* Sr6CSeCl6 (P4/mmm): SevenNet-0 (machine-learned potential) formation enthalpy -1.92 eV per atom
* Zr$_{2}$Hf$_{2}$C$_{3}$N (R$\bar{3}$m): GGA-PBEsol formation enthalpy -1.25 eV per atom
* MgGeP$_{2}$ (Amm2): GGA-PBEsol formation enthalpy -0.17 eV per atom
* Pb3HgSTe3 (R3m): LDA formation enthalpy -0.41 eV per atom
* Sn3S2Se4 (P-3m1), P-3m1 order with 17% unlike pairs: SCAN (remark: doubtful: it includes the strain energy of another functional's geometry) formation enthalpy -0.38 eV per atom
* BaAsBS4 (C2/m): HSE formation enthalpy -0.96 eV per atom
* NbNi (P4/mmm): AM05 formation enthalpy -0.16 eV per atom; vs experimental value: NbNi (phase not stated): formation enthalpy = -45.2 kJ/mol, or -0.234 eV/atom
* RbLiPtF$_{6}$ (P$\bar{3}$1m): SCAN+rVV10 (remark: doubtful: it includes the strain energy of another functional's geometry) formation enthalpy -1.79 eV per atom
* Hf$_{8}$W (I4/mmm): PET-OMAD-S (machine-learned potential) formation enthalpy 0.15 eV per atom
* Fe$_{2}$As$_{2}$O$_{7}$ (P2$_{1}$/c): r²SCAN (remark: doubtful: it includes the strain energy of another functional's geometry) formation enthalpy -1.36 eV per atom
* Sb$_{4}$AlN$_{3}$As$_{2}$ (Cm): PET-OMAD-S (machine-learned potential) formation enthalpy 0.13 eV per atom
* CaMgMn$_{4}$O$_{10}$ (Amm2): vdW-DF-cx (remark: not the ground state; doubtful: it includes the strain energy of another functional's geometry) formation enthalpy -1.90 eV per atom
* Y$_{4}$AuZn (P4/mmm): HSE (remark: doubtful: it includes the strain energy of another functional's geometry) formation enthalpy -0.41 eV per atom
* InGa$_{2}$AlSb$_{4}$ (Ama2): PBEsol+D3 (remark: doubtful: it includes the strain energy of another functional's geometry) formation enthalpy -0.09 eV per atom
* SnSSe (P6$_{3}$mc): LAK (remark: doubtful: it includes the strain energy of another functional's geometry) formation enthalpy -0.40 eV per atom
* TiNiAl$_{4}$ (P$\bar{1}$): SevenNet-0 (machine-learned potential) formation enthalpy -0.44 eV per atom
* Na$_{4}$Li$_{4}$HfTiO$_{8}$ (P$\bar{1}$): GGA-PBEsol formation enthalpy -2.34 eV per atom
* Pt$_{2}$NiAg$_{3}$ (C2/m): r²SCAN+rVV10 formation enthalpy 0.04 eV per atom
* MgBeSnPbP$_{4}$ (Aem2): SG4 formation enthalpy -0.07 eV per atom
* Tl$_{6}$OSe$_{2}$ (P$\bar{3}$m1): GGA-PBEsol formation enthalpy -0.38 eV per atom
* Ag$_{2}$HgSnS$_{2}$Te$_{2}$ (C2): PET-MAD-S 1.6 (machine-learned potential) formation enthalpy -0.24 eV per atom
* MnCr$_{6}$Al$_{6}$ (Immm): LDA (remark: doubtful: it includes the strain energy of another functional's geometry) formation enthalpy 0.13 eV per atom
* Ti$_{2}$MoSe$_{2}$Te$_{4}$ (P3m1): rVV10 formation enthalpy -0.54 eV per atom
* BeK2F4 (I-42m): PET-MAD-S 1.6 (machine-learned potential) formation enthalpy -3.21 eV per atom
* CsRbAgBi (Ama2): r²SCAN formation enthalpy -0.42 eV per atom
* PbCu$_{3}$InS$_{4}$ (Ama2): rSCAN (remark: doubtful: it includes the strain energy of another functional's geometry) formation enthalpy -0.45 eV per atom
* Bi$_{2}$Ir$_{2}$O$_{7}$ pyrochlore: GGA-PBEsol formation enthalpy -1.11 eV per atom
* Ca$_{2}$MoAgO$_{6}$ (C2/m): SCAN (remark: doubtful: it includes the strain energy of another functional's geometry) formation enthalpy -2.29 eV per atom
* YTeSe2O (P4/nmm): MACE-MPA-0 (machine-learned potential) formation enthalpy -1.56 eV per atom
* GaBPAs (Pmm2): RPA@r²SCAN formation enthalpy -0.19 eV per atom
* PbHg$_{2}$ZnTe$_{4}$ (I$\bar{4}$): GGA-PBEsol formation enthalpy -0.16 eV per atom
* YAg$_{5}$Al$_{2}$ (I4/mmm): PET-OMat-S (machine-learned potential) formation enthalpy -0.14 eV per atom